First-principles data

Within DFT (r2SCAN), D022 VPd3 (I4/mmm) is found to have an energy of formation of -0.3 eV/atom.
Within DFT (r2SCAN), As4CdGa2Sn (I-4) is found to have an energy of formation of -0.3 eV/atom.
Ga4GeSb2Se (I-42m) was studied in DFT (r2SCAN), where its energy of formation equals -0.3 eV/atom.
Within r2SCAN+rVV10, F48Ge3NiS8 (C2/m) is found to have an energy of formation of -2.0 eV/atom.
Within r2SCAN+rVV10, luzonite-type As4Ga3In is found to have an energy of formation of -0.4 eV/atom.
Within DFT (r2SCAN), N6W5 (P6_3/mcm) is found to have an energy of formation of -0.3 eV/atom.
Be2SeTe (I-42d) was studied in r2SCAN+rVV10, where its energy of formation equals -0.7 eV/atom.
Within DFT (r2SCAN), Pt7Ag4 (C2/m) is found to have an energy of formation of 0.0 eV/atom.